First-principles data

Crystal; Case; Theory; Remark; Result
m-HfO2 (-101) slab in vacuum (P21/c, 8 cation layers); HCl coverage of 3 per 35 Å² on each side; r2SCAN on r2SCAN+rVV10 geometries; "not checked against measurements; some molecules are loosely bound and turn easily; sensitive to the arrangement of H"; magnitude of the difference between its faces' vacuum levels 0.00 eV
m-ZrO2 (-111) slab in vacuum (P21/c, 5 cation layers); H2O coverage of 4 per 44 Å² on each side; r2SCAN+rVV10; "not checked against measurements; some molecules are loosely bound and turn easily; sensitive to the arrangement of H"; "magnitude of the difference between its faces' vacuum levels 0.00 eV; change in ionisation energy from the bare film (from the bulk band edge, mean of both faces) -1.60 eV"